Simulation summary

According to HSE, P-for-B substitution in a suspended h-BN monolayer (remark: the conduction band edge is a weakly bound state; such values missed their lab check) has a (+1/0) CTL below the CBM of 5.14 eV.
At the HISS level, oxygen vacancy near the Al2O3/Ge(001) interface (0.4 Å into the amorphous Al2O3 from interface 1, the upper (001) face of Ge against Al2O3, total charge 0, reaction: among the atoms of the O vacancy + H2, a step that breaks Ge-H, Ge-H and Al-O and forms Ge-H, Ge-H, Ge-O, O-Al, Al-O and Al-H) (remark: one path at one site in one model; not checked against measurements) shows a ΔE_rxn of 0.75 eV.
According to ωB97M-V//ωB97X-D3(BJ), the gas-phase dissociative ionization e⁻ + Si(tBu)Cl2 → Si(tBu)Cl⁺ + Cl + 2 e⁻ (remark: not checked against measurements) has a thermochemical threshold at 0 K of 11.35 eV.
According to DD-r2SCAN, the vacancy-vacancy pair (VO–VSi) in quartz (silicon dioxide) (P3221) (M_tot = 1 μ_B at q = +1, M_tot = 0 μ_B at q = 0) (remark: one charge is never the lowest (negative U)) has a configuration-coordinate difference ΔQ between the q = +1 and q = 0 equilibrium geometries of 3.52 amu^½ Å and a max. atomic displacement, +1/0 of 0.25 Å.